Calculated properties

SnTiSr2O6 (#12), p-type transport / r²SCAN + spin-orbit coupling / Seebeck coefficient S at T = 600 K and doping concentration 1e+18 cm⁻³: 788 μV K⁻¹ / Seebeck coefficient S at T = 600 K and doping concentration 1e+19 cm⁻³: 589 μV K⁻¹ / Seebeck coefficient S at T = 600 K and doping concentration 1e+20 cm⁻³: 392 μV K⁻¹ / Seebeck coefficient S at T = 600 K and doping concentration 1e+21 cm⁻³: 202 μV K⁻¹
MgBi2Te4 (#166), electrons in the conduction band / HSE06 + spin-orbit coupling / Seebeck coefficient S at T = 600 K and doping concentration 1e+18 cm⁻³: -262 μV K⁻¹ / Seebeck coefficient S at T = 600 K and doping concentration 1e+19 cm⁻³: -241 μV K⁻¹ / Seebeck coefficient S at T = 600 K and doping concentration 1e+20 cm⁻³: -101 μV K⁻¹
K2NaAlF6 (Fm-3m), holes / HSE06 + spin-orbit coupling (remark: The holes are so heavy that they may hop rather than move in bands, which the calculation assumes) / Seebeck coefficient S at T = 600 K and doping concentration 1e+18 cm⁻³: 875 μV K⁻¹ / Seebeck coefficient S at T = 600 K and doping concentration 1e+19 cm⁻³: 676 μV K⁻¹ / Seebeck coefficient S at T = 600 K and doping concentration 1e+20 cm⁻³: 478 μV K⁻¹ / Seebeck coefficient S at T = 600 K and doping concentration 1e+21 cm⁻³: 279 μV K⁻¹
Bi4Mg5Sr (#164), p-type transport / r²SCAN + spin-orbit coupling (remark: The undoped crystal's own electrons and holes change the coefficient by 10 μV/K or more up to 10¹⁹ per cm³ at 300 K, up to 10²⁰ at 600 K and up to 10²⁰ at 900 K, and the second set's often at heavier doping and lower temperature too. Those values, of which some even have their sign reversed, hang on the gap, and on giving electrons and holes the same relaxation time. r2SCAN usually makes a gap too narrow. HSE06 gives these bands no gap) / Seebeck coefficient S at T = 600 K and doping concentration 1e+18 cm⁻³: -83 μV K⁻¹ / Seebeck coefficient S at T = 600 K and doping concentration 1e+19 cm⁻³: -33 μV K⁻¹ / Seebeck coefficient S at T = 600 K and doping concentration 1e+20 cm⁻³: 118 μV K⁻¹